Crystal & Space group & System & Functional & Remark & Result \\
\hline
Ba2GaNbO6 & No. 225 & +3% biaxial strain in the (111) plane, other dimensions held & r²SCAN & - & static dielectric constant κ 104.5 \\
CoMn2Ni & P4/mmm & on the lattice of CoPt2Ni & SevenNet-l3i5 (machine-learned potential) & - & lowest zone-center optical phonon frequency (negative if imaginary) 83.56 1/cm \\
RbCaBr3 & Pm-3m & - & LDA & - & cell volume per atom 33.5 Å^3/atom \\
Nb4W3Mo2 & No. 164 & - & PET-OMAD-S (machine-learned potential) & without LO-TO splitting & highest-frequency Γ mode without LO–TO splitting 238 1/cm \\
ordered Ti3Al0.5In0.5N & No. 225 & - & GGA-PBEsol & - & electronic density of states near the Fermi level (within about 0.4 eV) 1.070 states/eV per atom; highest zone-center phonon frequency of the computed cell 624.9 1/cm; E_mix (ref. Ti3InN and Ti3AlN, both Pm-3m) 5.919 meV/atom \\
AsSeCl & No. 156 & +1.5% biaxial strain in the (0001) plane & vdW-DF-C09 & - & lowest zone-center optical phonon frequency (negative if imaginary) 114.1 1/cm \\
YAl2B2N5 & No. 44 & - & GGA-PBEsol & - & harmonic mean of the directional hole effective masses 1.505 m_e \\
Ti3Ni2PdGe3 & No. 38 & - & LDA & - & cell volume per atom 13.8 Å^3/atom \\
BaPtGa & No. 187 & - & PET-MAD-S 1.6 (machine-learned potential) & - & E_form -0.91 eV/atom \\
AlB2-type NbB2 & - & +1.6% biaxial strain in the (10-10) plane & HSE & - & cell volume per atom 9.3 Å^3/atom \\
SrSc2O4 & No. 40 & +0.5% biaxial strain in the (010) plane & HISS & - & calculated direct gap Eg,dir 5.823 eV \\
Pb3PtS7Te & R3m & on the lattice of Sn3PtS7Te & r²SCAN & doubtful: differences from other cells or methods may come from unequal k-meshes, smearings or other settings & lowest zone-center optical phonon frequency (negative if imaginary) 40.75 1/cm \\